DFT results

| Compound | System | Functional | Kinetic energy of the Br along the normal (at 14.8 fs) [eV] | Kinetic energy of the Br along the normal (at 28.3 fs) [eV] | Kinetic energy of the Br along the normal (at 44.8 fs) [eV] | Kinetic energy of the Br along the normal (at 62.8 fs) [eV] | Kinetic energy of the Br along the normal (at 83.8 fs) [eV] | Kinetic energy of the Br along the normal (at 106.3 fs) [eV] |
|---|---|---|---|---|---|---|---|---|
| m-HfO2(-111) bearing 2.3 nm⁻² terminal and 2.3 nm⁻² bridging OH, then with Br substituted for OH at 3.1 nm⁻² | recoil ejection of Br from the surface, kick along the outward normal to the Br atom, which has 2 Br-Hf bonds to the surface and lies 0.29 Å below the highest atom, 1.31 nm² cell at 0 K, one trajectory after a recoil of 6.028 eV | r²SCAN molecular dynamics | 5.32 | 4.37 | 3.45 | 2.74 | 2.18 | 1.79 |